Relaxed structures from a DFT study of a Si dangling bond (backed by three Si, a centre of the Pb family) near the interface of SiO2 on Si(001)

They can include metastable forms and reference structures, such as a clean host or a free molecule. Learned potentials proposed many of the starting structures, and made any amorphous part.

A reaction's end (H8O86Si166), relaxed in r2SCAN:
260
Lattice="12.1738 0 0 0 12.1738 0 -0.3008 0.1299 29.8115" pbc="T T T"
O 0.972 8.326 0.001
O 5.978 6.072 0.101
Si 9.366 11.251 0.108
O 3.813 1.389 0.211
Si 2.467 8.947 0.406
Si 2.263 0.923 0.541
O 10.424 10.09 0.475
Si 4.489 5.553 0.635
Si 11.733 7.678 0.632
Si 7.12 10.568 0.626
Si 5.292 1.921 0.697
Si 11.912 3.91 0.728
Si 7.465 6.619 0.673
Si 9.564 3.285 0.89
O 9.885 0.306 1.01
Si 2.327 10.982 1.68
Si 3.523 7.339 1.825
Si 6.118 0.08 1.922
Si 1.119 2.437 1.948
Si 7.207 8.592 1.931
Si 10.912 9.434 1.921
Si 8.418 4.966 2.033
Si 12.106 5.869 1.982
Si 4.826 3.737 2.068
Si 9.666 1.396 2.216
Si 4.177 11.562 3.145
Si 5.329 8.012 3.24
Si 0.518 10.42 3.163
Si 2.922 3.144 3.313
Si 1.768 6.642 3.259
Si 9.044 9.096 3.329
Si 7.808 0.692 3.431
Si 11.585 1.786 3.448
Si 6.646 4.286 3.408
Si 10.251 5.557 3.385
Si 1.127 8.552 4.542
Si 3.548 1.224 4.56
Si 5.996 6.182 4.64
Si 4.754 9.807 4.628
Si 10.878 3.682 4.693
Si 2.367 4.921 4.722
Si 8.445 10.965 4.668
Si -0.046 12.113 4.721
Si 7.207 2.485 4.786
Si 9.655 7.346 4.758
Si 1.782 0.614 6.016
Si 5.333 1.839 6.019
Si 0.523 4.311 6.046
Si 4.204 5.534 6.038
Si 11.524 7.975 6.018
Si 2.932 9.161 5.972
Si 6.596 10.374 6.009
Si 10.263 11.561 6.045
Si 9.066 3.076 6.078
Si 7.803 6.74 6.058
Si 9.67 1.233 7.397
Si 1.144 2.46 7.367
Si 4.778 3.682 7.38
Si 8.429 4.907 7.412
Si -0.072 6.141 7.391
Si 3.569 7.359 7.378
Si 7.204 8.565 7.407
Si 10.879 9.761 7.418
Si 2.359 10.971 7.379
Si 5.987 12.2 7.377
Si 7.822 0.644 8.734
Si 11.494 1.864 8.741
Si 2.957 3.085 8.738
Si 10.269 5.528 8.748
Si 1.755 6.732 8.747
Si 4.173 11.579 8.746
Si 6.6 4.278 8.758
Si 5.389 7.945 8.768
Si 9.04 9.152 8.77
Si 0.531 10.4 8.756
Si -0.074 0.061 10.114
Si 3.564 1.253 10.091
Si 7.232 2.465 10.115
Si 10.895 3.699 10.105
Si 2.373 4.906 10.111
Si 5.986 6.099 10.133
Si 9.631 7.312 10.132
Si 1.124 8.556 10.092
Si 4.785 9.774 10.116
Si 8.433 11.003 10.102
Si 5.391 1.852 11.449
Si 11.472 7.936 11.449
Si 2.95 9.145 11.444
Si 1.747 0.667 11.478
Si 9.06 3.112 11.468
Si 0.566 4.285 11.469
Si 4.17 5.501 11.522
Si 7.812 6.685 11.511
Si 6.608 10.403 11.466
Si 10.258 11.637 11.453
Si 5.995 0.058 12.834
Si 9.677 1.307 12.822
Si -0.046 6.113 12.799
Si 7.183 8.554 12.793
Si 10.832 9.778 12.761
Si 2.334 10.97 12.769
Si 1.189 2.491 12.886
Si 4.809 3.645 12.855
Si 8.443 4.872 12.925
Si 3.532 7.355 12.856
Si 8.991 9.213 14.112
Si 0.499 10.333 14.087
Si 4.139 11.56 14.139
Si 7.828 0.76 14.168
Si 11.499 1.911 14.205
Si 10.355 5.522 14.19
Si 1.719 6.714 14.234
Si 5.372 7.978 14.178
Si 3.048 3.021 14.288
Si 6.579 4.228 14.294
Si 9.725 7.425 15.428
Si 8.368 11.074 15.437
Si -0.103 12.163 15.411
Si 5.973 6.162 15.512
Si 3.59 1.111 15.636
Si 10.936 3.716 15.635
Si 2.479 4.913 15.577
Si 1.051 8.557 15.561
Si 4.771 9.787 15.56
Si 7.16 2.399 15.77
Si 7.956 6.611 16.648
Si 10.278 11.453 16.72
Si 1.765 0.116 16.805
Si 2.826 9.366 16.833
Si 6.443 10.928 16.782
Si 8.918 3.566 16.897
Si 0.686 4.334 16.933
Si 11.253 8.48 16.89
Si 5.54 1.044 17.01
Si 4.254 5.601 17.001
O 8.361 5.095 17.112
O 10.734 9.976 17.262
O 2.311 10.835 17.327
O 0.408 5.795 17.601
H 4.639 4.345 17.696
H 10.034 0.172 17.885
O 7.858 7.63 17.92
O 1.239 0.78 18.197
O 1.056 3.37 18.204
O 3.06 8.45 18.189
O 6.893 10.165 18.181
O 9.273 3.135 18.441
O 11.362 7.866 18.4
H 6.63 4.22 18.566
Si 4.132 7.314 18.66
H 6.559 3.519 18.79
Si 11.736 6.37 18.85
Si 7.03 8.68 18.819
Si 1.583 2.099 19.049
O 10.398 5.499 19.021
O 5.537 8.076 18.952
Si 4.588 1.301 19.214
O 3.196 2.173 19.236
Si 9.706 4.172 19.619
O 4.276 11.969 19.779
O 3.727 6.72 20.141
O 0.466 6.364 20.171
O 7.825 8.815 20.215
O 5.584 2.047 20.252
O 0.803 1.977 20.463
O 10.8 3.431 20.51
O 8.45 4.659 20.482
H 2.1 10.993 20.651
O 6.092 5.731 20.799
O 10.597 0.879 21.132
O 8.005 1.468 21.075
H 2.425 7.997 21.137
O 8.728 11.143 21.129
Si 3.449 11.368 21.065
Si 11.552 2.198 21.195
Si 4.72 6.354 21.393
Si 6.557 2.007 21.539
Si 7.282 4.926 21.539
Si 8.124 9.699 21.538
Si 9.12 0.441 21.646
Si 0.56 6.942 21.673
O 4.205 10.076 21.679
O 1.745 8.03 21.817
O 6.724 3.513 22.105
O 11.334 7.645 22.054
O 3.388 0.343 22.207
O 5.079 7.692 22.212
O 4.021 5.229 22.316
O 6.725 9.83 22.328
O 9.199 9.022 22.516
O 0.782 5.659 22.635
Si 5.242 9.254 22.596
O 5.901 1.067 22.694
O 11.785 2.636 22.735
O 7.769 5.829 22.793
Si 4.361 1.125 23.227
O 3.917 2.673 23.175
O 9.974 4.563 23.208
Si 10.4 8.229 23.221
O 9.034 0.538 23.261
Si 3.89 4.223 23.579
Si 11.007 3.504 23.861
Si 8.963 5.643 23.871
O 9.751 7.03 24.105
Si 1.085 5.297 24.172
O 11.291 9.148 24.221
O 4.982 9.426 24.194
O 2.467 4.492 24.282
O 11.297 0.226 24.462
Si 9.85 0.929 24.592
O 4.252 0.441 24.697
O -0.082 4.318 24.741
O 5.055 4.507 24.675
O 10.103 2.515 24.762
O 1.152 6.662 25.019
O 1.7 11.987 24.965
O 4.801 7.046 25.131
O 8.406 5.104 25.279
Si 5.434 8.499 25.45
O 7.062 8.484 25.597
Si 0.222 12.15 25.608
Si 11.181 9.372 25.832
Si 3.087 12.269 25.767
O 9.056 0.436 25.887
Si 4.949 5.613 25.855
O 9.588 9.419 26.092
O -0.243 10.743 26.303
Si 1.123 7.37 26.469
O 2.264 8.518 26.498
O 0.313 1.313 26.563
O 11.867 8.125 26.628
Si 8.072 9.256 26.613
O 2.909 1.39 26.735
Si 7.751 5.068 26.748
O 6.284 5.743 26.746
O 3.31 11 26.737
O 3.679 5.238 26.762
O 7.453 10.742 26.811
O 4.822 8.968 26.879
O 7.453 3.545 27.182
Si 8.273 12.088 27.178
Si 3.326 9.472 27.256
Si 1.555 1.924 27.457
O 1.748 3.545 27.614
O 1.387 6.202 27.581
O 7.265 1.027 27.753
Si 2.478 5 27.807
O 8.731 5.864 27.769
O 8.168 8.463 28.016
Si 7.281 2.507 28.4
O 9.323 11.726 28.354
Si 8.739 7.148 28.792
O 3.025 9.372 28.845
O 1.266 1.208 28.884
H -0.16 4.281 29.132
O 5.889 2.607 29.238
H 6.033 10.481 29.194
O 8.558 2.788 29.345
O 3.161 5.155 29.271
O 10.27 7.423 29.32

A reaction's end (H8O86Si166), relaxed in HSE06:
260
Lattice="12.1738 0 0 0 12.1738 0 -0.3008 0.1299 29.8115" pbc="T T T"
O 0.973 8.332 0.033
O 5.984 6.079 0.133
Si 9.372 11.264 0.131
O 3.824 1.378 0.25
Si 2.467 8.958 0.421
O 10.436 10.116 0.511
Si 2.272 0.925 0.566
Si 5.303 1.917 0.72
Si 4.494 5.559 0.652
Si 7.47 6.623 0.697
Si 11.731 7.687 0.655
Si 7.132 10.57 0.654
Si 11.913 3.913 0.767
Si 9.568 3.296 0.928
O 9.87 0.33 1.021
Si 2.331 10.984 1.705
Si 3.526 7.345 1.837
Si 6.123 0.077 1.948
Si 10.917 9.441 1.945
Si 1.124 2.435 1.973
Si 12.107 5.877 2.005
Si 7.213 8.594 1.955
Si 4.829 3.739 2.08
Si 8.421 4.976 2.063
Si 9.665 1.402 2.24
Si 0.526 10.417 3.185
Si 4.182 11.559 3.163
Si 2.929 3.143 3.329
Si 1.774 6.644 3.273
Si 5.331 8.012 3.254
Si 9.049 9.094 3.349
Si 6.647 4.285 3.425
Si 10.257 5.56 3.407
Si 7.811 0.688 3.455
Si 11.59 1.779 3.464
Si 3.552 1.221 4.571
Si 1.134 8.549 4.556
Si 4.758 9.803 4.643
Si 10.883 3.678 4.702
Si 2.372 4.919 4.732
Si 5.997 6.181 4.651
Si 8.448 10.96 4.684
Si -0.043 12.108 4.738
Si 7.209 2.483 4.801
Si 9.659 7.346 4.777
Si 1.787 0.61 6.025
Si 5.335 1.833 6.028
Si 4.208 5.53 6.046
Si 11.53 7.972 6.03
Si 2.936 9.155 5.983
Si 6.6 10.367 6.021
Si 9.071 3.073 6.085
Si 0.527 4.305 6.052
Si 7.804 6.736 6.067
Si 10.266 11.555 6.058
Si 9.672 1.228 7.402
Si 1.146 2.454 7.37
Si 4.779 3.675 7.384
Si 8.432 4.902 7.415
Si -0.069 6.133 7.394
Si 3.571 7.352 7.383
Si 7.208 8.558 7.415
Si 10.883 9.755 7.426
Si 2.361 10.966 7.385
Si 5.988 12.194 7.383
Si 7.825 0.636 8.733
Si 11.497 1.856 8.742
Si 2.959 3.076 8.739
Si 10.274 5.519 8.746
Si 1.757 6.723 8.747
Si 4.175 11.572 8.749
Si 6.603 4.269 8.756
Si 5.392 7.936 8.769
Si 9.046 9.141 8.773
Si 0.534 10.394 8.759
Si -0.073 0.053 10.114
Si 3.563 1.244 10.089
Si 7.233 2.456 10.11
Si 10.898 3.69 10.102
Si 2.374 4.895 10.108
Si 5.988 6.088 10.127
Si 9.638 7.299 10.13
Si 1.125 8.545 10.087
Si 4.786 9.763 10.113
Si 8.436 10.995 10.096
Si 5.392 1.843 11.441
Si 11.48 7.92 11.447
Si 2.95 9.132 11.434
Si 10.26 11.624 11.447
Si 1.747 0.659 11.476
Si 9.062 3.1 11.458
Si 0.569 4.271 11.464
Si 4.171 5.488 11.512
Si 7.816 6.671 11.499
Si 6.611 10.394 11.454
Si 9.68 1.296 12.811
Si 4.806 3.634 12.844
Si -0.035 6.095 12.797
Si 3.532 7.34 12.841
Si 7.187 8.542 12.771
Si 10.832 9.76 12.75
Si 2.334 10.956 12.754
Si 5.997 12.22 12.818
Si 1.188 2.481 12.885
Si 8.441 4.857 12.91
Si 7.829 0.746 14.148
Si 5.375 7.969 14.148
Si 8.989 9.194 14.096
Si 0.501 10.314 14.068
Si 4.141 11.547 14.115
Si 11.496 1.899 14.199
Si 10.352 5.505 14.169
Si 1.737 6.685 14.233
Si 3.051 3.007 14.281
Si 6.575 4.219 14.275
Si 9.715 7.398 15.408
Si 8.374 11.061 15.412
Si -0.1 12.142 15.392
Si 5.975 6.16 15.482
Si 1.056 8.536 15.534
Si 4.779 9.775 15.524
Si 3.589 1.089 15.614
Si 10.92 3.71 15.621
Si 2.502 4.888 15.595
Si 7.146 2.383 15.739
Si 7.945 6.592 16.638
Si 6.447 10.916 16.748
Si 10.286 11.425 16.698
Si 1.773 0.079 16.781
Si 2.84 9.337 16.794
Si 8.885 3.553 16.872
Si 0.681 4.303 16.917
Si 11.253 8.451 16.851
Si 5.537 1.022 16.982
Si 4.305 5.566 17.009
O 8.291 5.063 17.102
O 10.742 9.945 17.222
O 2.334 10.804 17.288
O 0.419 5.74 17.631
H 4.795 4.338 17.701
H 10.043 0.132 17.87
O 7.861 7.622 17.901
O 1.039 3.283 18.137
O 3.082 8.409 18.135
O 6.898 10.153 18.142
O 1.244 0.715 18.181
O 9.217 3.106 18.412
O 11.344 7.825 18.354
Si 4.157 7.298 18.645
Si 11.698 6.337 18.831
Si 7.04 8.678 18.797
O 5.55 8.075 18.932
Si 1.573 2.044 19.018
O 10.36 5.463 18.97
Si 4.606 1.295 19.192
O 3.187 2.118 19.198
Si 9.669 4.142 19.581
O 4.331 11.984 19.821
O 3.744 6.745 20.138
O 5.612 2.099 20.177
O 0.372 6.352 20.184
O 7.827 8.831 20.196
O 0.768 1.929 20.418
H 1.965 4.523 20.443
O 8.416 4.629 20.445
O 10.773 3.403 20.46
H 2.557 4.1 20.589
H 2.119 11.014 20.612
O 6.101 5.753 20.789
O 10.575 0.873 21.136
O 7.986 1.459 21.091
H 2.403 7.955 21.074
O 8.723 11.146 21.13
Si 3.451 11.394 21.076
Si 11.534 2.185 21.163
Si 4.737 6.382 21.389
Si 6.534 2.022 21.502
Si 7.275 4.922 21.521
Si 8.109 9.707 21.526
Si 9.103 0.439 21.659
Si 0.514 6.99 21.656
O 1.695 8.084 21.71
O 4.181 10.112 21.734
O 6.702 3.518 22.085
O 11.306 7.703 22.055
O 3.339 0.378 22.205
O 5.079 7.721 22.207
O 4.061 5.263 22.329
O 6.708 9.851 22.301
O 9.16 9.031 22.527
O 5.847 1.089 22.642
O 0.772 5.737 22.642
Si 5.236 9.276 22.608
O 11.778 2.655 22.69
O 7.774 5.808 22.78
Si 4.324 1.156 23.214
O 3.895 2.706 23.175
O 9.976 4.572 23.206
Si 10.366 8.251 23.23
O 9.035 0.53 23.275
Si 3.894 4.255 23.58
Si 11.015 3.509 23.833
Si 8.957 5.64 23.868
O 9.729 7.034 24.093
Si 1.081 5.332 24.163
O 11.254 9.157 24.241
O 5.006 9.427 24.21
O 2.47 4.546 24.261
O 11.301 0.24 24.482
Si 9.853 0.937 24.597
O 4.23 0.472 24.685
O 10.116 2.522 24.737
O -0.067 4.32 24.704
O 5.049 4.518 24.687
O 1.139 6.673 25.041
O 1.693 11.998 24.981
O 4.811 7.056 25.162
O 8.405 5.111 25.282
Si 5.439 8.509 25.476
O 7.061 8.502 25.643
Si 0.221 12.157 25.628
Si 3.084 12.284 25.77
O 9.067 0.459 25.903
Si 4.951 5.616 25.871
Si 11.174 9.377 25.851
O 9.588 9.419 26.135
O -0.247 10.748 26.311
Si 1.124 7.377 26.488
O 2.261 8.525 26.52
O 0.319 1.309 26.595
O 11.871 8.137 26.642
O 2.91 1.395 26.747
Si 8.073 9.273 26.653
O 3.311 11.01 26.731
Si 7.76 5.078 26.755
O 3.684 5.234 26.776
O 6.288 5.735 26.754
O 7.468 10.765 26.835
O 4.812 8.984 26.894
O 7.472 3.562 27.212
Si 8.293 12.107 27.197
Si 3.319 9.489 27.268
Si 1.562 1.927 27.478
O 1.755 3.548 27.635
O 1.397 6.205 27.592
O 7.292 1.049 27.774
Si 2.486 5.005 27.822
O 8.731 5.893 27.768
O 8.164 8.482 28.056
Si 7.297 2.524 28.428
O 9.332 11.735 28.377
Si 8.739 7.159 28.81
O 1.286 1.217 28.908
O 3.01 9.4 28.856
H -0.166 4.274 29.168
H 6.041 10.484 29.226
O 5.903 2.599 29.264
O 3.171 5.168 29.282
O 10.265 7.43 29.349
O 8.562 2.82 29.379

A reaction's end (H8O86Si166), relaxed in HSE06:
260
Lattice="12.1738 0 0 0 12.1738 0 -0.3008 0.1299 29.8115" pbc="T T T"
O 0.97 8.33 0.034
O 5.983 6.083 0.131
Si 9.372 11.264 0.133
O 3.82 1.378 0.253
Si 2.465 8.952 0.422
O 10.434 10.115 0.513
Si 2.269 0.924 0.571
Si 4.493 5.56 0.646
Si 5.299 1.915 0.721
Si 7.468 6.627 0.698
Si 11.728 7.686 0.657
Si 7.131 10.573 0.655
Si 11.911 3.914 0.766
Si 9.565 3.297 0.927
O 9.871 0.329 1.024
Si 2.33 10.982 1.705
Si 3.523 7.343 1.838
Si 10.915 9.441 1.947
Si 6.121 0.079 1.95
Si 1.121 2.438 1.974
Si 12.104 5.877 2.006
Si 7.21 8.597 1.956
Si 4.827 3.741 2.077
Si 8.419 4.978 2.062
Si 9.663 1.404 2.24
Si 0.524 10.42 3.185
Si 4.179 11.562 3.164
Si 2.927 3.149 3.328
Si 1.771 6.647 3.274
Si 5.328 8.015 3.254
Si 6.644 4.29 3.423
Si 10.253 5.564 3.407
Si 9.046 9.098 3.35
Si 7.809 0.693 3.455
Si 11.587 1.785 3.465
Si 3.55 1.226 4.57
Si 1.131 8.553 4.557
Si 4.755 9.808 4.643
Si 10.88 3.683 4.703
Si 2.369 4.924 4.733
Si 5.995 6.186 4.651
Si 8.446 10.966 4.684
Si -0.045 12.113 4.737
Si 7.206 2.489 4.8
Si 9.656 7.35 4.777
Si 1.784 0.617 6.024
Si 5.332 1.841 6.027
Si 4.205 5.537 6.046
Si 11.527 7.978 6.03
Si 2.933 9.162 5.983
Si 6.596 10.374 6.02
Si 9.067 3.08 6.084
Si 0.524 4.312 6.052
Si 7.801 6.742 6.067
Si 10.263 11.562 6.057
Si 9.669 1.236 7.401
Si 1.144 2.462 7.37
Si 4.777 3.683 7.384
Si 8.429 4.909 7.415
Si -0.071 6.141 7.395
Si 3.569 7.36 7.384
Si 7.204 8.566 7.413
Si 10.88 9.762 7.425
Si 2.359 10.974 7.384
Si 5.987 12.202 7.381
Si 7.822 0.646 8.733
Si 11.494 1.867 8.74
Si 2.957 3.086 8.738
Si 10.27 5.529 8.747
Si 1.755 6.733 8.747
Si 4.173 11.582 8.746
Si 6.6 4.279 8.757
Si 5.389 7.946 8.77
Si 9.04 9.152 8.771
Si 0.531 10.403 8.757
Si -0.076 0.065 10.11
Si 3.562 1.254 10.087
Si 7.231 2.466 10.11
Si 10.895 3.7 10.101
Si 2.373 4.905 10.107
Si 5.986 6.098 10.129
Si 9.63 7.311 10.128
Si 1.123 8.556 10.086
Si 4.784 9.775 10.112
Si 8.433 11.005 10.096
Si 5.39 1.854 11.44
Si 11.472 7.937 11.44
Si 2.948 9.146 11.433
Si 10.257 11.64 11.444
Si 1.745 0.671 11.471
Si 9.059 3.113 11.459
Si 0.566 4.284 11.461
Si 4.169 5.5 11.513
Si 7.812 6.682 11.503
Si 6.607 10.407 11.455
Si 10.832 9.779 12.746
Si 5.996 0.061 12.821
Si 9.675 1.308 12.811
Si 4.806 3.645 12.844
Si -0.047 6.113 12.784
Si 3.53 7.354 12.839
Si 7.182 8.556 12.773
Si 2.331 10.97 12.753
Si 1.187 2.492 12.878
Si 8.44 4.869 12.914
Si 8.989 9.216 14.089
Si 0.498 10.332 14.07
Si 4.137 11.563 14.115
Si 7.826 0.764 14.154
Si 11.497 1.911 14.191
Si 10.354 5.519 14.171
Si 1.719 6.713 14.215
Si 5.372 7.98 14.152
Si 3.046 3.023 14.276
Si 6.575 4.226 14.279
Si 9.721 7.425 15.398
Si 8.369 11.075 15.414
Si -0.105 12.16 15.393
Si 5.971 6.166 15.483
Si 1.053 8.555 15.538
Si 4.769 9.79 15.526
Si 3.587 1.107 15.613
Si 10.931 3.718 15.617
Si 2.475 4.917 15.562
Si 7.15 2.397 15.756
Si 7.952 6.616 16.619
Si 6.438 10.928 16.747
Si 10.28 11.443 16.698
Si 1.767 0.108 16.781
Si 2.832 9.362 16.804
Si 8.907 3.572 16.874
Si 0.684 4.327 16.917
Si 11.252 8.471 16.858
Si 5.529 1.033 16.991
Si 4.258 5.603 16.974
O 8.35 5.099 17.078
O 10.738 9.965 17.226
O 2.316 10.829 17.293
O 0.402 5.774 17.604
H 4.655 4.348 17.66
H 10.037 0.152 17.869
O 7.858 7.64 17.884
O 6.88 10.162 18.143
O 1.248 0.767 18.175
O 1.069 3.346 18.165
O 3.077 8.445 18.153
O 9.255 3.143 18.417
O 11.351 7.852 18.363
H 6.61 4.205 18.552
Si 4.143 7.311 18.636
H 6.54 3.499 18.764
Si 11.72 6.364 18.835
Si 7.032 8.684 18.787
O 5.548 8.067 18.927
Si 1.585 2.085 19.026
O 10.385 5.494 19.01
Si 4.581 1.277 19.207
O 3.196 2.158 19.225
Si 9.693 4.167 19.601
O 4.256 11.959 19.791
O 3.741 6.721 20.117
O 5.598 2.011 20.231
O 0.434 6.373 20.163
O 7.829 8.834 20.18
O 0.79 1.969 20.431
O 10.784 3.411 20.479
O 8.446 4.65 20.477
H 2.087 10.989 20.679
O 6.104 5.742 20.8
O 10.593 0.871 21.133
O 8.002 1.449 21.099
H 2.411 7.995 21.099
O 8.733 11.136 21.141
Si 3.438 11.367 21.085
Si 11.546 2.191 21.173
Si 4.722 6.355 21.376
Si 6.549 1.991 21.533
Si 7.28 4.914 21.533
Si 8.118 9.691 21.52
Si 9.124 0.431 21.662
Si 0.545 6.968 21.655
O 4.196 10.083 21.706
O 1.718 8.068 21.759
O 6.707 3.502 22.076
O 11.326 7.662 22.054
O 3.379 0.347 22.221
O 5.057 7.691 22.206
O 4.026 5.222 22.288
O 6.716 9.812 22.3
O 9.179 9.003 22.5
O 0.794 5.697 22.623
Si 5.237 9.246 22.598
O 5.886 1.072 22.696
O 11.783 2.643 22.707
O 7.764 5.793 22.803
Si 4.351 1.132 23.236
O 3.911 2.679 23.179
O 9.976 4.559 23.211
Si 10.38 8.228 23.217
O 9.054 0.527 23.276
Si 3.892 4.232 23.561
Si 11.019 3.503 23.844
Si 8.961 5.628 23.876
O 9.735 7.023 24.091
Si 1.093 5.314 24.153
O 11.258 9.147 24.225
O 5.004 9.414 24.198
O 2.473 4.515 24.257
O 11.311 0.232 24.485
Si 9.864 0.931 24.604
O 4.243 0.456 24.709
O -0.065 4.322 24.709
O 5.054 4.525 24.654
O 10.125 2.516 24.753
O 1.16 6.666 25.017
O 1.702 11.99 24.987
O 4.802 7.052 25.163
O 8.423 5.1 25.294
Si 5.437 8.504 25.47
O 7.06 8.498 25.635
Si 0.228 12.144 25.631
Si 11.177 9.363 25.837
Si 3.088 12.275 25.785
O 9.073 0.451 25.905
Si 4.952 5.605 25.854
O 9.591 9.406 26.123
O -0.242 10.731 26.304
Si 1.132 7.366 26.468
O 2.265 8.519 26.513
O 0.322 1.294 26.6
O 11.875 8.118 26.62
Si 8.076 9.265 26.644
O 6.289 5.726 26.737
O 3.307 11.004 26.749
O 2.912 1.388 26.758
Si 7.761 5.069 26.759
O 3.692 5.205 26.762
O 7.475 10.757 26.831
O 4.814 8.982 26.889
O 7.467 3.554 27.213
Si 8.295 12.1 27.197
Si 3.32 9.478 27.269
Si 1.561 1.919 27.484
O 1.754 3.54 27.638
O 1.405 6.194 27.571
O 7.293 1.041 27.774
Si 2.492 4.994 27.811
O 8.723 5.883 27.78
O 8.166 8.476 28.048
Si 7.294 2.516 28.428
O 9.333 11.732 28.379
Si 8.737 7.157 28.812
O 1.28 1.213 28.914
O 3.012 9.382 28.857
H -0.166 4.278 29.168
H 6.042 10.488 29.226
O 5.9 2.591 29.263
O 3.176 5.172 29.27
O 10.263 7.429 29.349
O 8.558 2.815 29.38
